Simulation summary

r²SCAN predicts that InGaZnO4 (R3m) with Si on 25% of the In sites (3.1×10²¹ cm⁻³) (crystal with Ga and Zn in separate layers, periodic array of neutral dopants, at the undoped r2SCAN lattice, no spin-orbit coupling) (remark: not checked against measurements) has an electron–dopant coupling strength (RMS matrix element × cell volume, Δk = 1.12 Å⁻¹, 2.69 eV from the CB edge) of 13 eV Å³. HSE06 on r2SCAN geometries gives 3C-SiC (F-43m) containing 1.8×10²¹ cm⁻³ of substitutional Sn_Si (3.7% of the Si sublattice) (neutral dopants on a regular lattice, r2SCAN cell of the dopant-free crystal, SOC off) (remark: not checked against measurements) an electron–dopant coupling strength (RMS matrix element × cell volume, Δk = 0.96 Å⁻¹, 0.89 eV from the CB edge) of 4 eV Å³.